Computed values

## trigonal La₃N₂S in No. 164
linear response in r2SCAN results
electron-phonon interaction constant λ: 0.32

## ZrTi3N4 in Cmmm
linear response in PBEsol results
electron-phonon interaction constant λ: 0.72

## monoclinic In₇Mg₂ in No. 12, spin-orbit: if heavy
linear response in r2SCAN results
electron-phonon interaction constant λ: 0.776

## tetragonal AgIn₅La in No. 123
linear response in PBEsol results
electron-phonon interaction constant λ: 0.51

## orthorhombic BaIn in No. 63
linear response in r2SCAN results
electron-phonon interaction constant λ: 0.27

## monoclinic AlC₄Sc₃ in No. 8, spin-orbit: if heavy
linear response in r2SCAN results
electron-phonon interaction constant λ: 0.31

## monoclinic Ge₃Ni₇ in No. 12
linear response in r2SCAN results
electron-phonon interaction constant λ: 0.28

## rock salt yttrium monoxide
linear response in PBEsol results
electron-phonon interaction constant λ: 1.02

## trigonal La₂Pd₆Zn in No. 164
linear response in r2SCAN results
electron-phonon interaction constant λ: 0.16

## Zr3TiN4 in R-3m
linear response in PBEsol results
electron-phonon interaction constant λ: 0.69

## tetragonal BaNi₂P₂ in No. 139
linear response in r2SCAN results
electron-phonon interaction constant λ: 0.65

## BaPdGe2 in Cmcm
linear response in r2SCAN results
electron-phonon interaction constant λ: 0.77

## Mo5B3 in I4/mcm
linear response in r2SCAN results
electron-phonon interaction constant λ: 0.67

## monoclinic C₃Nb₂Zr₂ in No. 12
linear response in PBEsol results
electron-phonon interaction constant λ: 0.26

## orthorhombic GeHoPt in No. 62
linear response in r2SCAN results
electron-phonon interaction constant λ: 0.51

## rhombohedral BeNi₃Sc₂ in No. 166, spin-orbit: if heavy
linear response in r2SCAN results
electron-phonon interaction constant λ: 0.33

## tetragonal N₅Ti₄ in No. 87
linear response in r2SCAN results
electron-phonon interaction constant λ: 1.01

## tetragonal GeS₄Sc₅ in No. 87
linear response in r2SCAN results
electron-phonon interaction constant λ: 0.40

## B2 NiGa in Pm-3m, spin-orbit: if heavy
linear response in r2SCAN results
electron-phonon interaction constant λ: 0.48

## orthorhombic Ag₁₀CaZn₂ in No. 69
linear response in r2SCAN results
electron-phonon interaction constant λ: 0.28

## InGeO2 in R3m
linear response in r2SCAN results
electron-phonon interaction constant λ: 2.21

## Sc3Se2S2 in C2/m
linear response in r2SCAN results
electron-phonon interaction constant λ: 0.24

## monoclinic S₇Sc₅ in No. 12
linear response in r2SCAN results
electron-phonon interaction constant λ: 0.24

## DyIrGe in Pnma
linear response in PBEsol results
electron-phonon interaction constant λ: 0.37